{"formula": "palladium indium selenide Pd2InSe3", "sg": "P-3m1, trigonal", "xc": "DFT (r2SCAN)", "DOS at EF [per eV per atom]": 0.39}
{"formula": "hafnium zirconium arsenide Hf2ZrAs2", "sg": "P4/mbm, tetragonal", "xc": "DFT (r2SCAN)", "shear modulus μ [GPa]": 74.7, "E [GPa]": 190, "ν": 0.27, "density [g/cm³]": 10.5, "B [GPa]": 140, "universal anisotropy factor AU": 0.26}
{"formula": "NaGe(CO3)(PO4)", "sg": "P21/m", "xc": "hybrid DFT (HSE06)", "computed bandgap [eV]": 6.38}
{"formula": "niobium telluride Nb2Te9", "sg": "P-1, triclinic", "xc": "r²SCAN+rVV10", "K/μ": 1.90, "longitudinal wave speed cL [km s⁻¹]": 2.29, "sound velocity vT (shear mode) [km s⁻¹]": 1.27, "average elastic wave velocity vm [km s⁻¹]": 1.42, "Debye temp. [K]": 132, "lower limit of lattice thermal conductivity [W/mK]": 0.26}
{"formula": "intermetallic Sc4Mg3Ga", "sg": "P4/mmm, tetragonal", "xc": "DFT (r2SCAN)", "mean Bader effective charge QB of Sc [e]": 1.04, "mean Bader effective charge QB of Mg [e]": -0.71, "mean Bader effective charge QB of Ga [e]": -2.04}
{"formula": "intermetallic Sr3Zn2Ga3", "sg": "Cmcm, orthorhombic", "xc": "DFT (r2SCAN)", "Re(ε) at 633 nm": -4.3, "imaginary permittivity ε″ at 633 nm": 18}
{"formula": "niobium molybdenum telluride Nb3MoTe8", "sg": "Pm, monoclinic", "xc": "hybrid DFT (HSE06)", "computed bandgap [eV]": 0.16}
{"formula": "intermetallic Y2CuGa", "sg": "P4/mmm, tetragonal", "xc": "DFT (r2SCAN)", "mean Bader effective charge QB of Y [e]": 1.51, "mean Bader effective charge QB of Cu [e]": -1.48, "mean Bader effective charge QB of Ga [e]": -1.54}
{"formula": "C9H11BrN2O4", "sg": "P21, monoclinic", "xc": "r²SCAN+rVV10", "electron density-of-states effective mass [mₑ]": 7.4, "electron effective density of states (Nc) at 300 K [cm⁻³]": 5e+20, "ΔE to next CB [eV]": 0.00, "hole effective mass mh* [mₑ]": 18, "density-of-states mass md* for holes [mₑ]": 12, "effective density of states in the valence band at 300 K [cm⁻³]": 1.1e+21}
{"formula": "CuCrO2", "sg": "R-3m", "measured": "Curie-Weiss temperature = -199 K", "xc": "r²SCAN+U", "paramagnetic Curie–Weiss temperature [K]": -42}
{"formula": "C17H15NO4", "sg": "P1, triclinic", "xc": "r²SCAN+rVV10", "K/μ": 2.96, "longitudinal wave speed cL [km s⁻¹]": 3.64, "sound velocity vT (shear mode) [km s⁻¹]": 1.76, "average elastic wave velocity vm [km s⁻¹]": 1.97, "Debye temp. [K]": 281, "lower limit of lattice thermal conductivity [W/mK]": 0.91}
{"formula": "intermetallic Mo2RhIr5", "sg": "Amm2, orthorhombic", "xc": "DFT (r2SCAN)", "wavelength of the dip in R(λ) [nm]": 740, "reflectance R(λ_dip) [%]": 60}